Simulation summary

DFT (PBE) predicts that HgCs2O2 (I4/mmm, tetragonal) (+2% (001) biaxial strain, out-of-plane dimension fixed) has a strain-induced change in total energy of 1.981 meV/atom and an average in-plane normal stress (+ tensile, − compressive) of 0.632 GPa. revTPSS gives Ge3SiO8 (Immm, orthorhombic) (remark: doubtful: it includes the strain energy of another functional's geometry) a relative energy E_rel (reference: Cmmm ordering) of 5.498 meV/atom. DFT (PBEsol) gives a sheet of TiMoSe4 a mean nearest-neighbour (NN) spacing of 2.524 angstrom, a distance between the outermost atomic planes of 3.274 angstrom, a cell length a of 3.356 angstrom, a unit-cell edge length b of 5.777 angstrom and a mean Mo-site bond distance (CN = 6) of 2.537 angstrom. DFT (PBEsol) predicts that MoWTaAs3 (P-6m2, hexagonal) has a mass density of 11.69 g cm⁻³, a mean nearest-neighbour (NN) spacing of 2.551 angstrom, a cell length a of 3.332 angstrom, a unit cell dimension c of 20.26 angstrom and a mean As-site bond distance (CN = 6) of 2.560 angstrom. PET-OMat-S (machine-learned potential) gives Mo3WN4 (P3m1, trigonal) (ε_biax = +1.6% in the (0001) plane) a strain-induced change in total energy of 11.16 meV/atom and an average in-plane normal stress (+ tensile, − compressive) of 10.66 GPa. DFT (PBE) gives rubidium auride (RbAu) (Pm-3m, cubic) an average electron effective mass of 0.27 m_0. DFT (PBE) predicts that RbBiRu2O6 (P4/mmm) has a formation energy per atom of -1.03 eV/atom. DFT (PBEsol) gives GaCu2ScO4 (P-3m1, trigonal) an elastic stiffness c33 of 440.6 GPa, an elastic stiffness c44 of 22.90 GPa, a polycrystalline Poisson's ratio ν (Hill average) of 0.353, a polycrystalline longitudinal sound velocity of 6.404 km/s, a polycrystalline transverse sound velocity of 3.053 km/s and a Debye temperature derived from elastic moduli of 449.1 K. SevenNet-l3i5+D3(BJ) (machine-learned potential) predicts that ScGdF6 (P-3m1, trigonal) has a Hill-averaged shear modulus GH of 40.62 GPa, a modulus of elasticity (Hill average) of 106.5 GPa, an elastic stiffness c11 of 154.0 GPa, an elastic stiffness c12 of 71.06 GPa, an elastic stiffness c13 of 25.16 GPa and an elastic stiffness c33 of 314.1 GPa. r2SCAN meta-GGA predicts that wurtz-stannite GaCd2AgS4 has a formation energy per atom of -0.72 eV/atom. RPBE predicts that zinc zirconate (ZnZrO3) (Pm-3m, cubic) (at a pressure of 6 GPa) (remark: doubtful) has a DOS within ~0.2 eV of EF of 0.198 states/eV per atom. DFT (PBE) gives CdCuNiTi (P4mm, tetragonal) (cell parameters taken from TiNiCuZn) a DOS within ~0.2 eV of EF of 0.486 states/eV per atom and a Fermi-surface average of vF of 3.829 10⁵ m/s. DFT (PBEsol) predicts that PbAl2SrO6 (P4/mmm, tetragonal) (at a pressure of 2 GPa) has a DOS within ~0.2 eV of EF of 0.530 states/eV per atom. DFT (PBE) gives PdCo3Ge4 (Pm, monoclinic) an average volume per atom of 14.2 Å^3/atom. r2SCAN meta-GGA predicts that Si2CO6 (C2) (remark: doubtful: it includes the strain energy of another functional's geometry) has a formation energy per atom of -2.32 eV/atom. DFT (PBE) gives Sn3CuAu2 (C2/m, monoclinic) (ε_biax = +1.5% in the (001) plane) a cell length a of 13.45 angstrom, a unit-cell edge length b of 4.422 angstrom, a unit cell dimension c of 9.139 angstrom, a mass density of 9.949 g cm⁻³, a mean nearest-neighbour (NN) spacing of 2.748 angstrom and a d_min(Au–first shell) of 2.662 angstrom.